Compound; Space group; System; Theory; Remark; CBO vs rutile TiO₂ (G0W0, most stable facet) [eV]
LiWO₃ (lithium tungsten oxide); P2₁/c; (101) facet, against: TiO2; band alignment in G0W0 (on r²SCAN's bands); about 0.7 eV more on a face of like energy; 0.86